Calculations on gaseous c-C4F8O⁻ (doublet, much stretched, anion of: octafluorotetrahydrofuran) with ωB97X-D3(BJ) yield an algebraically smallest Hirshfeld charge of an individual fluorine atom of -0.46 e, a highest Hirshfeld charge on any F atom of -0.08 e, an algebraically smallest Hirshfeld charge of an individual carbon atom of -0.07 e, a highest Hirshfeld charge on any C atom of 0.18 e, a Hirshfeld charge q(O) of -0.17 e and a least positive Hirshfeld spin population of any fluorine atom of 0.00.
With ωB97X-D3(BJ), we obtain for gaseous n-C4F9⁻ (singlet, anion of: nonafluorobutyl radical) an algebraically smallest Hirshfeld charge of an individual fluorine atom of -0.20 e, a highest Hirshfeld charge on any F atom of -0.07 e, an algebraically smallest Hirshfeld charge of an individual carbon atom of -0.25 e and a highest Hirshfeld charge on any C atom of 0.18 e.
Calculations on gaseous CF3CHFCHF2⁻ (doublet, much stretched, anion of: 1,1,1,2,3,3-hexafluoropropane) with ωB97X-D3(BJ) yield an algebraically smallest Hirshfeld charge of an individual fluorine atom of -0.51 e, a highest Hirshfeld charge on any F atom of -0.10 e, a least positive Hirshfeld spin population of any fluorine atom of 0.00 and a highest F Hirshfeld spin population of 0.25.
With ωB97X-D3(BJ), we obtain for gaseous CHF2CHF (name: 1,2,2-trifluoroethyl radical) an algebraically smallest Hirshfeld charge of an individual fluorine atom of -0.11 e, a highest Hirshfeld charge on any F atom of -0.06 e, a lowest CH Hirshfeld group charge of 0.09 e, a highest q_Hirshfeld among the CH groups of 0.17 e, a least positive Hirshfeld spin population of any fluorine atom of 0.01 and a highest F Hirshfeld spin population of 0.13.
With ωB97X-D3(BJ), we obtain for gaseous CHF2CF2CH2F⁻ (doublet, in loosely held pieces, anion of: 1,1,2,2,3-pentafluoropropane) (remark: the ion is at best metastable) an algebraically smallest Hirshfeld charge of an individual fluorine atom of -0.64 e, a highest Hirshfeld charge on any F atom of -0.11 e, a least positive Hirshfeld spin population of any fluorine atom of 0.01 and a highest F Hirshfeld spin population of 0.05.
With ωB97X-D3(BJ), we obtain for gaseous 2-C4F8⁺ (doublet, cation of: (E)-octafluoro-2-butene) an algebraically smallest Hirshfeld charge of an individual fluorine atom of -0.02 e, a highest Hirshfeld charge on any F atom of 0.11 e, an algebraically smallest Hirshfeld charge of an individual carbon atom of 0.19 e, a highest Hirshfeld charge on any C atom of 0.25 e, a least positive Hirshfeld spin population of any fluorine atom of 0.00 and a highest F Hirshfeld spin population of 0.13.
Calculations on gaseous CF3CH2OH⁻ (doublet, in loosely held pieces, anion of: 2,2,2-trifluoroethanol) with ωB97X-D3(BJ) (remark: the ion is at best metastable) yield an algebraically smallest Hirshfeld charge of an individual fluorine atom of -0.54 e, a highest Hirshfeld charge on any F atom of -0.10 e, a least positive Hirshfeld spin population of any fluorine atom of 0.00 and a highest F Hirshfeld spin population of 0.10.
Calculations on gaseous C6F14⁻ (doublet, much stretched, anion of: perfluorohexane) with ωB97X-D3(BJ) yield an algebraically smallest Hirshfeld charge of an individual fluorine atom of -0.47 e, a highest Hirshfeld charge on any F atom of -0.07 e, an algebraically smallest Hirshfeld charge of an individual carbon atom of -0.08 e, a highest Hirshfeld charge on any C atom of 0.19 e, a least positive Hirshfeld spin population of any fluorine atom of 0.00 and a highest F Hirshfeld spin population of 0.29.